DFT results

DFT-r2SCAN run on Cd2ZnSe3 (space group Imm2) finished: a-axis lattice constant = 4.203 angstrom, unit-cell parameter b = 12.67 angstrom, c-axis length = 6.004 angstrom
rVV10 run on In5Ga3Se6S2 (space group P3m1) finished: bulk elastic modulus = 29 GPa
DFT-r2SCAN run on LuCuPbSe3 (space group Cmcm), Hf substituting for Lu (Hf(Lu)), 1 in 6 finished: substitutional energy = 2.01 eV
DFT-HSE06 run on chalcopyrite AgInS2 (space group I-42d), Cd substituting for In (Cd(In)), 1 in 8 (remark: doubtful: it includes the strain energy of another functional's geometry) finished: substitutional energy = 1.59 eV
r2SCAN+D3(BJ) run on Hf3TaS4Se4 (space group Cm), neutral Se vacancy (V(Se)) (site 1 of 4), 24-atom cell finished: mean outward NN displacement Δr around the defect = -0.023 angstrom, maximum host-atom displacement Δr_max = 0.069 angstrom
BEEF-vdW run on Gd3Pd3CdSn2 (space group Amm2) (remark: doubtful: the average over energy may be far from the value at the Fermi level itself, and can even change the other way) finished: mean density of states in a window of roughly ±0.4 eV centred on EF = 0.880 states/eV per atom, spin polarization ratio near the Fermi energy = -32.14 %
DFT-PBEsol run on Cu3Sn (space group P6_3/mmc) finished: mean density of states in a window of roughly ±0.4 eV centred on EF = 0.263 states/eV per atom
DFT-HSE06 run on AlB2As2Sb (space group P3m1) finished: C44 = 63.87 GPa, νH = 0.201, isotropic aggregate VP = 6.365 km s⁻¹, polycrystalline transverse sound velocity = 3.894 km s⁻¹, Debye temperature (elastic) = 487.3 K
DSH run on TeSeO4 (space group Ima2) finished: theoretical E_gap = 4.96 eV
PET-OMAD-S (machine-learned potential) run on Y4Ga3Au (space group Cm) finished: volume per atom = 23.2 Å^3/atom
DFT-HSE06 run on Ca3CrN3 (space group Cmcm), (001) facet, 12.5 Å film finished: highest spin moment of any atom = 0.878 μ_B
DFT-r2SCAN run on matlockite-type CeOCl, (100) facet, 4.0 Å film finished: highest spin moment of any atom = 0.974 μ_B
DFT-PBEsol run on Mg4SiGeO8 (space group F-43m) finished: polycrystalline transverse sound velocity = 5.209 km s⁻¹, Debye temperature (elastic) = 804.7 K, highest zone-center phonon frequency of the computed cell = 779.8 cm⁻¹
DFT-PBEsol run on D4 AgSbTe2, Cl substituting for Te (Cl(Te)), 6.25% Cl finished: theoretical E_LUMO − E_HOMO = 0.000 eV
HISS run on Pt2NiSi4 (space group R-3m), (11-20) surface, 5.7 Å film finished: workfunction = 5.04 eV
DFT-PBEsol run on Rh2Pt (space group I4/mmm), (101) facet, 10.5 Å film finished: theoretical E_gap = 0.00 eV